Calculated properties

formula  symmetry  functional  shear modulus [GPa]  Young's modulus [GPa]  experimental value
W14Os3Ir15  P21/m, #11  DFT (r2SCAN)  203  513  -
MgAl2O4 spinel  Fd-3m  DFT-PBEsol  98  251  shear modulus = 108.5 GPa (spinel, 298 K), Young's modulus = 275 GPa (spinel, polycrystal, 293 K)
La4Ti26N39  C2/m, #12  DFT (r2SCAN)  82  213  -
CaY3CuAu3Si4  P-6m2  DFT (r2SCAN)  45  115  -
PdSn3O8  Cmmm, #65  r²SCAN+rVV10  91  240  -
GaAl7N8  Cm, #8  DFT (r2SCAN)  130  323  -
lyonsite-type Li2Ni2Mo3O12  -  r²SCAN+U  36  92  -
Rb2CdO2  Pbcn, #60  r²SCAN+rVV10  14  38  -
BaSi2O5 (barium disilicate)  P21/c, #14  DFT (r2SCAN)  61  149  -
LaRhAsO  P4/nmm, #129  DFT (r2SCAN)  44  115  -
AuSnO4  Cmmm  DFT (r2SCAN)  66  178  -
Sc3Pb2N2  P-3m1, #164  DFT (r2SCAN)  62  153  -